Computed values

Formula  Space group  System  Theory  Remark  Result
Si8C5Ge3  Cm  As-for-Ge substitution (site 1 of 3), 1 in 6  DFT (r2SCAN)  -  substitution energy -0.03 eV
AgCuHgSnTe4  I-4  neutral missing Sn atom, 32-atom cell  DFT (PBEsol)  doubtful: the moment doesn't fit the electron count, so bands are partly filled on this k-mesh  net spin moment of the cell 0.744 μB; largest spin moment on one atom 0.061 μB
Li-Sr-Bi compound LiSrBi  Pnma  (100) face, 16.2 Å film  WC  -  electron affinity 3.10 eV
InGa3P3Sb  P3m1  Mg-for-Ga substitution (next to 1 P and 3 Sb), 1 in 12  DFT (PBEsol)  doubtful: the moment doesn't fit the electron count, so bands are partly filled on this k-mesh  net spin moment of the cell 0.655 μB; largest spin moment on one atom 0.083 μB
sodium yttrium silver selenide NaY2AgSe4  P2/m  Co-for-Ag substitution, 1 in 4  DFT (r2SCAN)  -  net spin moment of the cell 2 μB; largest spin moment on one atom 1.917 μB
Ga2Al3As4Sb  Imm2  neutral H interstitial, 30-atom cell  DFT (r2SCAN)  -  largest shift of a host atom 0.307 Å
Pu2Pd2In  P4/mbm  (101) surface, 3.5 Å film  PET-OMat-S (machine-learned potential)  not the ground state  surface energy 0.98 J/m²
strontium yttrium selenide Sr4YSe5  I4/m  Zr-for-Sr substitution, 1 in 16  PET-OMAD-S (machine-learned potential)  -  substitution energy 2.51 eV
Y2GeCl2  R-3m  neutral H interstitial, 35-atom cell  r²SCAN+D3(BJ)  -  largest shift of a host atom 0.120 Å
Ti2Pt2SSe7  P3m1  Sb substituting for Se (site 6 of 7), 1 in 21  HSE06+D3(BJ)  -  substitution energy 1.78 eV
platinum sulfide Pt2S3  C2/m  P-for-S substitution (site 3 of 3), 1 in 18  PET-MAD-S 1.6 (machine-learned potential)  doubtful: it includes the strain energy of another functional's geometry  substitution energy 0.11 eV
titanium palladium silicide TiPd5Si  P4/mmm  neutral native Pd interstitial, 28-atom cell, from the pure elements  DFT (PBEsol)  -  formation energy 1.31 eV
HfTiSe2Te2  Cm  free-standing 2D crystal, 2 layers  r²SCAN+D3(BJ)  -  mean distance to the nearest neighbour 2.656 Å; height between the outermost atoms 10.04 Å; mean spacing of the layers 6.509 Å
strontium magnesium zinc germanide SrMgZn2Ge2  P-3m1  (11-20) face, 10.7 Å film  HSE12s  -  density of states within about 0.2 eV of the Fermi level 0.068 states/eV per atom
SrCaAuSi3  Fmmm  neutral Ca-on-Sr antisite, 24-atom cell  rev-vdW-DF2  -  density of states within about 0.4 eV of the Fermi level 0.210 states/eV per atom
calcium tin oxide Ca2SnO4  Pbam  Y-for-Ca substitution, 1 in 8  DFT (PBEsol)  -  substitution energy -0.19 eV
Ca-Ir-Ga compound CaIrGa3  I4mm  neutral missing Ga atom (8-fold site), 25-atom cell, from the pure elements  DFT (r2SCAN)  doubtful: it includes the strain energy of another functional's geometry  formation energy 1.82 eV
Au-Zn-In compound Au2Zn2In  P4/mbm  neutral Au antisite on the In site, 30-atom cell  DFT (r2SCAN)  -  density of states within about 0.4 eV of the Fermi level 0.278 states/eV per atom
LaPbO2Cl  P21/m  (010) face, 8.2 Å film  WC  doubtful: it includes the strain energy of another functional's geometry  surface energy 0.53 J/m²
tantalum telluride Ta5Te2  I4/mmm  -  r²SCAN+D3(BJ)-ATM  -  density of states within about 0.2 eV of the Fermi level 0.612 states/eV per atom
VCo3  Pm-3m  Pb substituting for Co, 1 in 24  DFT-LDA  -  density of states within about 0.4 eV of the Fermi level 0.999 states/eV per atom
Ca-Y-Rh-Sn compound CaYRh4Sn2  P-6m2  (11-20) face, 6.7 Å film  HSE12  -  computed band gap 0.00 eV
scandium bismuth oxide Sc2BiO2  I4/mmm  -  DFT-LDA  -  computed band gap 0.00 eV
Ba-Al compound Ba2Al  C2/m  (110) face, 8.8 Å film  DFT (r2SCAN)  -  density of states within about 0.2 eV of the Fermi level 1.168 states/eV per atom